Computed values

## W4As3S8 (#147)
the study of doping limits (r2SCAN+rVV10, against HSE06's band edges) results
p-type pinning energy relative to the VBM: -1.75 eV
n-type pinning energy below the CBM: -0.36 eV

## CrTi2NbN4 (Cmmm)
r2SCAN results
density ρ: 6.37 g/cc
energy above the lowest-energy combination of other phases: 104 meV/atom
crystal binding energy relative to isolated atoms: 6.22 eV per atom
D(EF): 0.39 per eV per atom

## MnWO4 (manganese tungstate) (#13)
r2SCAN results
density ρ: 7.35 g/cc
energy above the lowest-energy combination of other phases: -89 meV/atom
crystal binding energy relative to isolated atoms: 6.06 eV per atom
measured: density = 7 g/cm³ (huebnerite)

## NaGa5O8 (P4332), interstitial H
r2SCAN, against HSE06's band edges results
donor transition level below the conduction band minimum: 0.22 eV
acceptor level above the VBM: 4.17 eV
energy separation between the deepest defect level and the nearest band edge: 0.22 eV
formation energy of interstitial H⁺ with the Fermi level at the valence band maximum (H2 gas reference): -1.86 eV

## LiY2I3 (#139)
r2SCAN results
theoretical energy band gap: 0.8 eV

## K2Zr6C3O6 (#162), (0001) surface plane
r2SCAN results
work function φ: 2.0 eV

## Be2WO4N3F2 (Cmc21)
r2SCAN+rVV10 results
formation enthalpy: -2.1 eV per atom

## Li4MgZr3N6 (#166)
HSE06 results
theoretical direct gap Eg^dir: 3.24 eV
theoretical energy gap including spin-orbit interaction: 2.45 eV

## HfTi2C2Bi (#194)
r2SCAN results
cell volume per atom: 15 Å3/atom

## Cu3Te (#166), (0001) surface plane
r2SCAN results
surface energy γ: 0.0 J/m2

## Ca2OsO6 (#136)
r2SCAN results
shear modulus G: 37 GPa
elastic modulus (E): 99 GPa

## LaNiSi2 (#63)
r2SCAN results
shear modulus G: 71 GPa
elastic modulus (E): 177 GPa

## Si2(CN2)N2 (#41), (110) surface plane
r2SCAN+rVV10 results
remark: perhaps lowered by a distortion
surface energy γ: 1.6 J/m2

## LaLuS3 (Pnma)
r2SCAN+rVV10 results
magnetic moment per atom: 0.0 Bohr magnetons per atom

## Hf3Pt2CuInSn2 (#44)
HSE06 results
theoretical direct gap Eg^dir: 0.93 eV
theoretical energy gap including spin-orbit interaction: 0.53 eV

## Sr23SiO24 (#8), (001) surface plane
r2SCAN results
surface energy γ: 0.5 J/m2